First-principles data

the aqueous cleavage of the Si-O bond of Si(OH)2F-OSiH3 (a cluster model of SiO2) by water (helped by F⁻), 3 further explicit waters, etchant at 1 mol/L, associative path
functional: ωB97M-V/C-PCM//B3LYP-D4
remark: this method missed its lab check
overall free-energy barrier ΔG‡ (25 °C, largest climb from the reactants or any earlier minimum): 39.9 kJ/mol
lg(k/s⁻¹) per bond from Eyring theory at 25 °C and c(etchant) = 1 mol/L: 5.8

Si-Cl cleavage by HF₂⁻(aq) in Si(OH)₃-Cl, adduct-free direct alternative to the lowest reaction path identified, at 1 M etchant with 3 more explicit waters
functional: r²SCAN-D4/SMD//B3LYP-D4
remark: this method missed its lab check
overall free-energy barrier ΔG‡ (25 °C, largest climb from the reactants or any earlier minimum): 35.8 kJ/mol

H₃PO₄-assisted aqueous-phase reaction GeH₂(GeH₃)-GeH₃ + H2O (Ge–Ge cleavage, Ge cluster model), extra explicit H2O: 3, etchant: 1 mol/L, pathway: direct, no adduct
functional: r²SCAN-D4/SMD//B3LYP-D4
remark: this method missed its lab check; ωB97M-V's barriers for Ge and SiGe are far above those from measured etch rates
overall free-energy barrier ΔG‡ (25 °C, largest climb from the reactants or any earlier minimum): 177.0 kJ/mol
lg(k/s⁻¹) per bond from Eyring theory at 25 °C and c(etchant) = 1 mol/L: -18.2

cleavage of the Si–Si bond in the Si cluster model Si(OH)F₂-SiH₃ by HF in water, 3 extra explicit H2O, [etchant] = 1 M, associative pathway
functional: PBE0-D3(BJ)/SMD//B3LYP-D4
remark: this method missed its lab check
overall free-energy barrier ΔG‡ (25 °C, largest climb from the reactants or any earlier minimum): 97.8 kJ/mol
lg(k/s⁻¹) per bond from Eyring theory at 25 °C and c(etchant) = 1 mol/L: -4.3

NH₄⁺-assisted cleavage by F⁻ of the Si–O bond in a Si(OH)₂F-OSiH₃ cluster representing SiO₂ in water, 3 additional explicit water molecules, 1 M preassociated etchant, associative pathway
functional: LC-ωPBE-D3(BJ)/SMD//B3LYP-D4
remark: this method missed its lab check
overall free-energy barrier ΔG‡ (25 °C, largest climb from the reactants or any earlier minimum): 71.9 kJ/mol
log10 of the Eyring rate constant per bond (s⁻¹) at 25 °C and 1 M preassociated etchant: 0.2

Si–C bond cleavage in the SiC or SiCO cluster model Si(OH)₃-C(SiH₃)₃ by F⁻ in aqueous solution, 3 extra explicit H2O, [etchant] = 1 M, associative pathway
functional: ωB97M-V/C-PCM//B3LYP-D4
remark: this method missed its lab check
overall free-energy barrier ΔG‡ (25 °C, largest climb from the reactants or any earlier minimum): 69.5 kJ/mol
lg(k/s⁻¹) per bond from Eyring theory at 25 °C and c(etchant) = 1 mol/L: 0.6

the aqueous cleavage of the Si-N bond of Si(OH)3-N(SiH3)2 (a cluster model of silicon nitride) by two HF, 3 further explicit waters, etchant at 1 mol/L, its parts already together, an alternative to the lowest path found, associative path
functional: ωB97M-V/SMD//B3LYP-D4
remark: this method missed its lab check; ωB97M-V's Si-N barriers are far below those from measured etch rates
overall free-energy barrier ΔG‡ (25 °C, largest climb from the reactants or any earlier minimum): 68.9 kJ/mol

aqueous cleavage of the Si-O bond of Si(OH)2-O in the ring Si(OH)2O(Si(OH)2O) (a cluster model of strained SiO2) by H3PO4, 3 extra explicit H2O, [etchant] = 1 M, associative pathway
functional: LC-ωPBE-D3(BJ)/SMD//B3LYP-D4
remark: this method missed its lab check
overall free-energy barrier ΔG‡ (25 °C, largest climb from the reactants or any earlier minimum): 19.3 kJ/mol
lg(k/s⁻¹) per bond from Eyring theory at 25 °C and c(etchant) = 1 mol/L: 9.4

aqueous Si-N bond scission in Si(NH₂)₂(OH)-N(SiH₃)₂ (a cluster representing silicon nitride) by HF in the presence of H₃O⁺, 3 additional explicit water molecules, 1 M preassociated etchant, associative pathway
functional: r²SCAN-D4/SMD//B3LYP-D4
remark: this method missed its lab check; probably overstates the barrier, as another protonated group would leave first; ωB97M-V's Si-N barriers are far below those from measured etch rates
overall free-energy barrier ΔG‡ (25 °C, largest climb from the reactants or any earlier minimum): 32.1 kJ/mol
log10 of the Eyring rate constant per bond (s⁻¹) at 25 °C and 1 M preassociated etchant: 7.2

aqueous reaction of water with the SiCN model cluster Si(OH)₃-NHCH₃ that breaks the Si–N bond, +3 explicit H2O, pure H2O, associative, not the lowest path found
functional: ωB97M-V/SMD//B3LYP-D4
remark: this method missed its lab check; ωB97M-V's Si-N barriers are far below those from measured etch rates
overall free-energy barrier ΔG‡ (25 °C, largest climb from the reactants or any earlier minimum): 53.5 kJ/mol

aqueous peracetic acid oxidation of the Ge-Si bond in a Ge(OSiH₃)₂(SiH₃)-SiH₃ cluster representing SiGe with a native oxide layer, reactants plus 3 explicit H2O, etchant conc. 1 M, multistep oxidative route
functional: LC-ωPBE-D3(BJ)/SMD//B3LYP-D4
remark: this method missed its lab check; ωB97M-V's barriers for Ge and SiGe are far above those from measured etch rates
overall free-energy barrier ΔG‡ (25 °C, largest climb from the reactants or any earlier minimum): 97.1 kJ/mol
lg(k/s⁻¹) per bond from Eyring theory at 25 °C and c(etchant) = 1 mol/L: -4.2

the aqueous cleavage of the Si-Si bond of SiH(GeH3)2-SiH3 (a cluster model of SiGe) by HF2⁻, 3 further explicit waters, etchant at 1 mol/L, associative path
functional: LC-ωPBE-D3(BJ)/SMD//B3LYP-D4
remark: this method missed its lab check
overall free-energy barrier ΔG‡ (25 °C, largest climb from the reactants or any earlier minimum): 136.5 kJ/mol
lg(k/s⁻¹) per bond from Eyring theory at 25 °C and c(etchant) = 1 mol/L: -11.1

the aqueous oxidation of the Si-H bond of Si(GeH3)F2-H (a cluster model of SiGe) by HO2⁻, 3 further explicit waters, etchant at 1 mol/L, multistep oxidation
functional: r²SCAN-D4/SMD//B3LYP-D4
remark: this method missed its lab check
overall free-energy barrier ΔG‡ (25 °C, largest climb from the reactants or any earlier minimum): 26.6 kJ/mol
lg(k/s⁻¹) per bond from Eyring theory at 25 °C and c(etchant) = 1 mol/L: 8.1

H₃PO₄-assisted Si-O hydrolysis step in aqueous etching of SiO₂ (modeled by the Si(OSiH₃)₂(OH)-OSiH₃ cluster), 3 extra explicit H2O, [etchant] = 1 M, associative pathway
functional: ωB97M-V/SMD//B3LYP-D4
remark: this method missed its lab check
overall free-energy barrier ΔG‡ (25 °C, largest climb from the reactants or any earlier minimum): 71.8 kJ/mol
lg(k/s⁻¹) per bond from Eyring theory at 25 °C and c(etchant) = 1 mol/L: 0.2
decimal logarithm of the second-order Eyring rate coefficient per bond in dm³ mol⁻¹ s⁻¹ at 25 °C and infinite dilution: 0.2

the aqueous cleavage of the Si-Si bond of SiH3-SiH3 (a cluster model of silicon) by H2F3⁻, 3 further explicit waters, etchant at 1 mol/L, associative path
functional: LC-ωPBE-D3(BJ)/SMD//B3LYP-D4
remark: this method missed its lab check
overall free-energy barrier ΔG‡ (25 °C, largest climb from the reactants or any earlier minimum): 107.3 kJ/mol
lg(k/s⁻¹) per bond from Eyring theory at 25 °C and c(etchant) = 1 mol/L: -6.0

oxidation of the Si–Si bond in the silicon cluster model SiH₂(OH)-SiF₃ by HO₂⁻ in aqueous solution, 3 addl. explicit H2O, 1 M etchant, alt. path (not lowest found), stepwise oxidation
functional: ωB97M-V/C-PCM//B3LYP-D4
remark: this method missed its lab check
overall free-energy barrier ΔG‡ (25 °C, largest climb from the reactants or any earlier minimum): 37.8 kJ/mol

reaction of the silicon oxynitride model cluster Si(NHSiH₃)₂(OH)-OSiH₃ with H₃PO₄ in water to break the Si–O bond, 3 extra explicit H2O, [etchant] = 1 M, associative pathway
functional: ωB97M-V/C-PCM//B3LYP-D4
remark: this method missed its lab check
overall free-energy barrier ΔG‡ (25 °C, largest climb from the reactants or any earlier minimum): 71.6 kJ/mol
lg(k/s⁻¹) per bond from Eyring theory at 25 °C and c(etchant) = 1 mol/L: 0.3

reaction Ge(GeH₃)₂(SiH₃)-H + F⁻ (Ge-H cleavage, aqueous, SiGe cluster model), extra explicit H2O: 3, etchant: 1 mol/L, pathway: direct, no adduct
functional: ωB97M-V/SMD//B3LYP-D4
remark: this method missed its lab check; ωB97M-V's barriers for Ge and SiGe are far above those from measured etch rates
overall free-energy barrier ΔG‡ (25 °C, largest climb from the reactants or any earlier minimum): 176.5 kJ/mol
lg(k/s⁻¹) per bond from Eyring theory at 25 °C and c(etchant) = 1 mol/L: -18.1
decimal logarithm of the second-order Eyring rate coefficient per bond in dm³ mol⁻¹ s⁻¹ at 25 °C and infinite dilution: -18.1

SiF₃-OGe(OH)₃ + OH⁻ reaction (aqueous, Si-O cleavage, SiGe oxide cluster model), 3 added explicit waters, c(etchant) = 1 mol/L, associative path instead of the lowest path located
functional: ωB97M-V/C-PCM//B3LYP-D4
remark: this method missed its lab check
overall free-energy barrier ΔG‡ (25 °C, largest climb from the reactants or any earlier minimum): 95.4 kJ/mol

OH⁻-induced splitting of Si(OH)₃-OSi(OH)₃ (SiO₂ model cluster) at its Si–O bond under aqueous conditions, no further explicit waters, etchant at 1 mol/L, associative path
functional: ωB97M-V/SMD//B3LYP-D4
remark: this method missed its lab check; with so few waters the separated reactants lie too high, so the etchant seems too reactive
overall free-energy barrier ΔG‡ (25 °C, largest climb from the reactants or any earlier minimum): 38.5 kJ/mol
lg(k/s⁻¹) per bond from Eyring theory at 25 °C and c(etchant) = 1 mol/L: 6.1

aqueous-phase, H₂PO₄⁻-mediated Si–N hydrolysis of the SiN_x cluster model Si(NHSiH₃)₂(OH)-NHSiH₃, 3 added explicit waters, c(etchant) = 1 mol/L, associative path instead of the lowest path located
functional: PBE0-D3(BJ)/SMD//B3LYP-D4
remark: this method missed its lab check; ωB97M-V's Si-N barriers are far below those from measured etch rates
overall free-energy barrier ΔG‡ (25 °C, largest climb from the reactants or any earlier minimum): 70.8 kJ/mol

aqueous Si-C hydrolysis of low-k OSG (cluster model Si(OH)F₂-CH₃), microsolvated by 3 additional waters, in pure water, associative channel
functional: ωB97M-V/C-PCM//B3LYP-D4
remark: this method missed its lab check
overall free-energy barrier ΔG‡ (25 °C, largest climb from the reactants or any earlier minimum): 174.2 kJ/mol
log10 of the Eyring rate constant per bond (s⁻¹) in pure water at 25 °C: -17.7

attack of HF₂⁻ in water that breaks the Si-Si dimer bond (Si(OH)-Si) of a nine-atom Si(100) cage capped with H (a silicon cluster model), 3 extra explicit H2O, [etchant] = 1 M, associative pathway
functional: ωB97M-V/C-PCM//B3LYP-D4
remark: this method missed its lab check
overall free-energy barrier ΔG‡ (25 °C, largest climb from the reactants or any earlier minimum): 49.7 kJ/mol
lg(k/s⁻¹) per bond from Eyring theory at 25 °C and c(etchant) = 1 mol/L: 4.1

hydrolysis of the Ge–H bond in the germanium cluster model Ge(GeH₃)₂(OH)–H in aqueous solution, direct mechanism in pure water, no adduct, 3 extra explicit H2O
functional: LC-ωPBE-D3(BJ)/SMD//B3LYP-D4
remark: this method missed its lab check; ωB97M-V's barriers for Ge and SiGe are far above those from measured etch rates
overall free-energy barrier ΔG‡ (25 °C, largest climb from the reactants or any earlier minimum): 160.7 kJ/mol
log10 of the Eyring rate constant per bond (s⁻¹) in pure water at 25 °C: -15.4